{"formula": "Cd4HgS4Te", "sg": "Imm2", "xc": "Stillinger-Weber (force field)", "bulk modulus [GPa]": 58}
{"formula": "monoclinic GaAl3In2P4As2", "sg": "#5", "xc": "hybrid DFT (HSE06)", "bulk modulus [GPa]": 78}
{"formula": "rhombohedral TlRuF6", "sg": "#166", "xc": "DFT-PBEsol", "bulk modulus [GPa]": 18}
{"formula": "tetragonal ZnCoRhTa", "sg": "#119", "xc": "PET-OMat-S (machine-learned potential)", "bulk modulus [GPa]": 208}
{"formula": "cubic PtMoVTi", "sg": "#216", "xc": "PET-MAD-S 1.6 (machine-learned potential)", "bulk modulus [GPa]": 202}
{"formula": "SnHg3Mg4S6Te2", "sg": "I4mm", "xc": "PET-OMat-S (machine-learned potential)", "bulk modulus [GPa]": 41}
{"formula": "tetragonal Cd4BeSe4S", "sg": "#82", "xc": "PET-OMAD-S+D3(BJ) (machine-learned potential)", "bulk modulus [GPa]": 62}
{"formula": "tetragonal Zn3CoTi4", "sg": "#123", "xc": "DFT (r2SCAN)", "bulk modulus [GPa]": 138}
{"formula": "orthorhombic RbCs3F8", "sg": "#71", "xc": "DFT-PBEsol", "bulk modulus [GPa]": 22}
{"formula": "monoclinic Nb3TaP4", "sg": "#8", "xc": "SevenNet-l3i5 (machine-learned potential)", "bulk modulus [GPa]": 198}
{"formula": "FeCo2Ni", "sg": "P3m1", "xc": "MEAM (force field)", "bulk modulus [GPa]": 198}
{"formula": "tetragonal NbCs2SeCl5", "sg": "#107", "xc": "PET-OMAD-S+D3(BJ) (machine-learned potential)", "bulk modulus [GPa]": 18}
{"formula": "rhombohedral RhLa2", "sg": "#166", "xc": "PET-OMat-S (machine-learned potential)", "bulk modulus [GPa]": 20}
{"formula": "TiNb3NiCu3", "sg": "Pmm2", "xc": "SevenNet-0 (machine-learned potential)", "remark": "doubtful: it relaxed to a cell whose proportions differ from the given one's by over 8%", "bulk modulus [GPa]": 179}
{"formula": "HfSnS4", "sg": "Imma", "xc": "PET-MAD-S 1.6 (machine-learned potential)", "bulk modulus [GPa]": 44}
{"formula": "Y2TiMnGa2B", "sg": "Cm", "xc": "DFT-PBEsol", "bulk modulus [GPa]": 96}
{"formula": "CdHg2SeTe2", "sg": "Cmc21", "xc": "Stillinger-Weber (force field)", "bulk modulus [GPa]": 46}
{"formula": "Ni2CuIn", "sg": "I-4m2", "xc": "PET-OMat-S (machine-learned potential)", "bulk modulus [GPa]": 140}
{"formula": "cubic CuS (cupric sulfide)", "sg": "#216", "xc": "DFT (r2SCAN)", "bulk modulus [GPa]": 91}
{"formula": "Ta3Nb4Co6", "sg": "R-3m", "xc": "PET-OMat-S (machine-learned potential)", "bulk modulus [GPa]": 196}
{"formula": "tetragonal NiPtSi", "sg": "#129", "xc": "MACE-MPA-0 (machine-learned potential)", "bulk modulus [GPa]": 201}
{"formula": "Ag12InSn2", "sg": "I4/m", "xc": "PET-OMat-S (machine-learned potential)", "bulk modulus [GPa]": 79}
{"formula": "HfZr4PtS12", "sg": "C2/m", "xc": "PET-OMat-S+D3(BJ) (machine-learned potential)", "bulk modulus [GPa]": 40}
{"formula": "orthorhombic PdMg2O4", "sg": "#65", "xc": "DFT-PBEsol", "bulk modulus [GPa]": 117}
{"formula": "tetragonal Pd2Pt3Fe5", "sg": "#123", "xc": "EAM (force field)", "bulk modulus [GPa]": 194}
{"formula": "trigonal Zn3S2Te", "sg": "#156", "xc": "DFT (LDA)", "bulk modulus [GPa]": 72}
{"formula": "monoclinic Sn3Ge5Si4", "sg": "#6", "xc": "PET-OMat-S (machine-learned potential)", "bulk modulus [GPa]": 56}
{"formula": "TiPdIn", "sg": "P-62m", "xc": "hybrid DFT (HSE06)", "bulk modulus [GPa]": 135}
{"formula": "La4IrRh3Au2", "sg": "Cm", "xc": "DFT-PBEsol", "bulk modulus [GPa]": 92}
{"formula": "tetragonal SnGe5Si2", "sg": "#82", "xc": "SevenNet-0 (machine-learned potential)", "bulk modulus [GPa]": 54}
{"formula": "3R-tungsten disulphide", "sg": "#160", "observed": "WS2 (P63/mmc): bulk modulus = 61 GPa", "xc": "rev-vdW-DF2", "bulk modulus [GPa]": 59}
{"formula": "orthorhombic Mo10WTiTa4", "sg": "#65", "xc": "PET-OMat-S (machine-learned potential)", "bulk modulus [GPa]": 229}